DFT results

BH2N(C(CH3)(NCH3))(CH3) on Rh(111) was studied in r²SCAN+rVV10//rev-vdW-DF2 (remark: the same calculation in rev-vdW-DF2 missed its lab check on binding energies; the slab's lower magnetic state isn't used), where its harmonic free energy of adsorption at 10 Pa (200 °C) equals -1.94 eV, its harmonic free energy of adsorption at 10 Pa (300 °C) equals -1.62 eV and its harmonic free energy of adsorption at 10 Pa (400 °C) equals -1.31 eV.

the Si-N cleavage reaction in the SiN_x wet etch by aqueous HF (model cluster Si(NHSiH3)2(NH2)-NHSiH3) (3 further explicit waters, etchant at 1 mol/L, associative path) was studied in PBE0-D3(BJ)/SMD//B3LYP-D4 (remark: this method missed its lab check), where its Gibbs energy of the reactant complex relative to the separated reactants (25 °C) equals -5.4 kJ/mol, its Gibbs energy of the first transition state relative to the separated reactants (Si-F forms, 25 °C) equals 24.1 kJ/mol, its Gibbs energy of the first intermediate relative to the separated reactants (adduct, 25 °C) equals -36.6 kJ/mol, its Gibbs energy of the second transition state relative to the separated reactants (2 H transfers, 25 °C) equals 24.3 kJ/mol, its Gibbs energy of the second intermediate relative to the separated reactants (adduct, 25 °C) equals -6.4 kJ/mol and its Gibbs energy of the third transition state relative to the separated reactants (Si-N breaks, 25 °C) equals 5.7 kJ/mol.

The reaction Mo(MeCp)(CO)2(NO) → Mo(MeCp)(CO)(NO)* + CO (Mo(MeCp)(CO)2(NO) = dicarbonyl(methylcyclopentadienyl)(nitrosyl)molybdenum) on a-Al2O3 slab with 7.2 surface OH per nm² (1.11 nm² cell) was studied in HSE06-D3(BJ)//r²SCAN+rVV10 (remark: r2SCAN+rVV10 missed its lab check on barriers; one patch of a glass that a learned potential made; the slab has a lower form), where its activation barrier (from the adsorbed state) equals 1.31 eV and its transition-state energy (relative to the separated reactants) equals 0.13 eV.

A Si atom (bonded to O and 3 C) of intact adsorbed SiMe3(OMe) on dried a-SiO2 slab with a free OH coverage of 1.4 nm⁻² and strained Si exposed at the surface (coverage 0.69 per nm²) was studied in r²SCAN ΔSCF on r²SCAN+rVV10 geometries (remark: its lab check passed, but had no case like this; one small patch, and a learned potential made the glass; the surface is metastable, as it has a lower form), where its core-level Si 2p3/2 binding energy (from the vacuum level of the adsorbate-free surface, calibrated to one measured line) equals 107.83 eV, its core-level Si 2p3/2 binding-energy shift (relative to the substrate's own line) equals -0.98 eV, its initial-state part of the Si 2p3/2 shift (relative to the substrate's own line) equals -0.71 eV and its final-state (screening) part of the Si 2p3/2 shift (relative to the substrate's own line) equals -0.27 eV.

Within r²SCAN+rVV10, an m-HfO2 (-111) slab in vacuum (P21/c, 2 cation layers) (with 4 H2O taken up on each face per 44 Å² cell) (remark: not checked against measurements; some molecules are loosely bound and turn easily; sensitive to the arrangement of H) is found to have a magnitude of the difference between its faces' vacuum levels of 0.00 eV and a change in ionisation energy from the bare film (from the bulk band edge, mean of both faces) of -1.73 eV.

An O atom (bonded to 1 In, 1 Ga and 2 Zn; 3.05 Å from the defect) at interstitial H (charge -1; as H on metal; nearest metals Zn at 1.6 Å, In at 1.9 Å, Zn at 2.6 Å, Ga at 3.0 Å and In at 3.3 Å) in amorphous InGaZnO4 was studied in HSE06 on r²SCAN geometries (remark: such values missed their lab check; a learned potential made the glass; usually not the lowest form at this charge), where its quadrupole coupling C_Q of ¹⁷O equals -1.30 MHz.

the gas-phase reaction SiBr2 → SiBr + Br was studied in RPBE//PBE0-D3(BJ), where its reaction enthalpy at 298 K equals 339.8 kJ/mol.

AlN(10-10), with one NH2 on each top Al and one H on each top N, after adsorbing 6.5 HF per nm² (0.93 nm² cell) was studied in rev-vdW-DF2//r²SCAN+rVV10, where its shift of the vacuum level from the unmodified surface (against the potential deep in the slab) equals -0.01 eV.

Within RPBE//rev-vdW-DF2, the reaction of adsorbed cyclo[CCCH2CH2CCHCH2CH] with adsorbed O to adsorbed cyclo[CCCH2CH2CCCH2CH] and OH on Ru(0001) is found to have an activation barrier from the separately adsorbed reactants of 1.40 eV.

clean p(2×2) Si(100) with tilted (buckled) surface dimers and adsorbed CF4 (coverage 0.85 per nm², intact) was studied in HSE06-D3//r²SCAN+rVV10 (remark: the same calculation in r2SCAN+rVV10 missed its lab check), where its adsorption energy (negative if bound) equals -0.18 eV.

Within HSE06 on r²SCAN geometries, an O atom (bonded to 4 In at 2.12 to 2.40 Å) in amorphous In2O3 (defect-free, quenched sample 3) (remark: such values missed their lab check; a learned potential made the glass) is found to have a quadrupole coupling C_Q of ¹⁷O of -2.69 MHz.

Within ωB97X-D3(BJ), gaseous PF3⁺ (doublet, cation of: phosphorus trifluoride) is found to have a Hirshfeld charge on the P atom of 0.89 e, a Hirshfeld charge on each F atom of 0.04 e, a Hirshfeld spin population on the P atom of 0.69 and a Hirshfeld spin population on each F atom of 0.10.

The iron–nitrogen complex (Fe_Ga–N_i) in wurtzite gallium mononitride (P63mc) (charge -1, Cs symmetry, local vibrational mode: the 3rd highest of 3, in a phonon gap) was studied in r2SCAN, where its share of the mode's kinetic energy (on the defect's N) equals 0.40, its share of the mode's kinetic energy (on an N 1.40 Å from the defect's N) equals 0.27, its share of the mode's kinetic energy (on a Fe 1.89 Å from the defect's N) equals 0.04 and its angle of the motion from the c axis (for the defect's N) equals 29 degrees.

the surface step CH3CCHC(CH2)O* + O* → CH2CCHC(CH2)O* + OH* on the (110) face of molybdenum was studied in RPBE//rev-vdW-DF2, where its activation barrier from the separately adsorbed reactants equals 1.57 eV.

Within ωB97M-V/C-PCM//B3LYP-D4, the aqueous cleavage of the Si-N bond of Si(NH2)2(OH)-NHSiH3 (a cluster model of silicon nitride) by water (helped by NH4⁺) (3 further explicit waters, etchant at 1 mol/L, associative path) (remark: this method missed its lab check; the change with temperature is unreliable; ωB97M-V's Si-N barriers are far below those from measured etch rates) is found to have a log10 of the Eyring rate per bond in s⁻¹ (80 °C, 1 mol/L of etchant) of 4.2.

H_i defect in amorphous In-Ga oxide, cation ratio In:Ga = 1:1 (180-atom sample no. 7, Fermi level at the conduction band minimum, against ½H2) was studied in DD-PBE0 (remark: a learned potential made the glass; not checked against measurements), where its formation energy at the most stable site (charge +1) equals -0.98 eV and its formation energy at the most stable site (charge -1, counting only the hydride at -1) equals 0.49 eV.

the reaction Al(N(CH3)2)3Br* → Al(N(CH3)2)2Br* + N(CH3)2* on Al-terminated γ-TiAl(110) was studied in r²SCAN+rVV10//rev-vdW-DF2 (remark: this method puts whole depositions too far uphill; the slab's lower magnetic state isn't used), where its reaction energy (each species adsorbed separately) equals -0.60 eV.

the gas-phase dissociation Ru(EtCp)Et(CO)⁻ (rearranged) → Ru(EtCp)(CO) + C2H5⁻ was studied in ωB97M-V//ωB97X-D3(BJ) (remark: not checked against measurements), where its dissociation energy at 0 K equals 3.86 eV.

polar orthorhombic (Pca21) ZrO2 with Al on 3.12% of the cation sites and Ta on 3.12% of the cation sites (stress-free, one quasi-random Zr30AlTaO64 cell, uniform polarization reversal with oxygen crossing the cation planes, through Pbcm) was studied in r²SCAN+rVV10 (remark: not checked against measurements), where its switching barrier equals 127.6 meV per formula unit, its energy of the reversed state relative to the start, with the dopants left in place equals -2.0 meV per formula unit and its spontaneous polarization (half the charge switched along c) equals 70.1 μC/cm².

Within rev-vdW-DF2, the reaction CH3CH(CH3)NCHCHNC(CH3)CH3* → CH3CH(CH3)NCHCHNC(CH2)CH3* + H* on Al/Ni-terminated NiAl(110) (remark: not checked against measurements) is found to have a reaction energy (each species adsorbed separately) of 0.19 eV.

The reaction [C2H3N3]* + Mo(CO)6 → [C2H3N3]Mo(CO)5* + CO at a full inhibitor layer of 1,2,4-triazole (bound by triazole → C2H3N3*; 2.7 per nm²) on bare W(110) (1.48 nm² cell, gas at 10 Pa) was studied in transition-state theory on rev-vdW-DF2//r²SCAN+rVV10 (remark: not checked against measurements; with estimated vibrations), where its log10 of the net rate per site in s⁻¹, ignoring competing reactions (150 °C) equals 3.5, its log10 of the net rate per site in s⁻¹, ignoring competing reactions (250 °C) equals 1.5 and its log10 of the net rate per site in s⁻¹, ignoring competing reactions (350 °C) equals 1.7.